DFT results

- monoclinic HfO$_{2}$, tungsten–vacancy complex (W$_{\mathrm{Hf}}$–V$_{\mathrm{Hf}}$), charge -1, spin 1/2, about C1 symmetry, nucleus: Hf with 7 O at 2.04 to 2.26 Å, 4.28 Å from the atom with the most spin: HSE06 hybrid DFT (remark: this charge is never the stable one; the isotropic part lacks core polarization) isotropic component of the ¹⁷⁷Hf hyperfine tensor 1.73 MHz, dipolar ¹⁷⁷Hf hyperfine coupling constant T (A∥ = a$_{iso}$ + 2T) 0.38 MHz